We ran rev-vdW-DF2 on an ordered monolayer of the phosphonic acid C6H7O3P (R-PO(OH)2 → RPO3H* + ½ H2, R = phenyl) on clean Cu(100) (grafting density 3.94 molecules/nm², 2 per simulation cell) and found that its number of adsorbate–surface bonds averaged over the molecules is 3 per molecule and its average O(molecule)–Cu(surface) bond distance is 2.15 Å.

When an ordered monolayer of the thiol C7H8S (R-SH → RS* + H*, R = benzyl, H* on a surface anion) on bare monoclinic HfO2(-111) (4.58 molecules per nm², 2 per cell) is calculated with rev-vdW-DF2 (remark: protons moved, so the layer isn't quite the equation's product), the number of adsorbate–surface bonds averaged over the molecules is 1 per molecule and the average S(molecule)–Hf(surface) bond distance is 2.70 Å.